First-principles data

r2SCAN run on In3Sn in P4/mmm finished: interband ε2 (0.5 eV) = 103, interband ε2 (0.75 eV) = 78, interband ε2 (1 eV) = 37, interband ε2 (1.25 eV) = 27, interband ε2 (1.5 eV) = 32, interband ε2 (2 eV) = 17
r2SCAN run on CuPt8La3 in R3m finished: interband ε2 (0.5 eV) = 53, interband ε2 (0.75 eV) = 40, interband ε2 (1 eV) = 33, interband ε2 (1.25 eV) = 33, interband ε2 (1.5 eV) = 31, interband ε2 (2 eV) = 21
r2SCAN run on Zn2MgSrGe2 in P-3m1 finished: interband ε2 (0.5 eV) = 5.7, interband ε2 (0.75 eV) = 12, interband ε2 (1 eV) = 13, interband ε2 (1.25 eV) = 13, interband ε2 (1.5 eV) = 19, interband ε2 (2 eV) = 23
r2SCAN run on Pd7ScAs2 in I4/mmm finished: interband ε2 (3 eV) = 11, interband ε2 (5 eV) = 7.4
r2SCAN run on Y6P2TeSe3 in C2/m finished: interband ε2 (0.5 eV) = 42, interband ε2 (0.75 eV) = 48, interband ε2 (1 eV) = 20, interband ε2 (1.25 eV) = 8.5, interband ε2 (1.5 eV) = 5.2, interband ε2 (2 eV) = 2.8
r2SCAN run on ordered Pt3In0.75Al0.25 in P4/mmm finished: interband ε2 (0.5 eV) = 24, interband ε2 (0.75 eV) = 28, interband ε2 (1 eV) = 29, interband ε2 (1.25 eV) = 24, interband ε2 (1.5 eV) = 25, interband ε2 (2 eV) = 40
r2SCAN+rVV10 run on AgTe2 in Pnnm finished: interband ε2 (3 eV) = 6.5, interband ε2 (5 eV) = 8.0
r2SCAN run on ZnCoGe in P4/nmm finished: interband ε2 (3 eV) = 16, interband ε2 (5 eV) = 11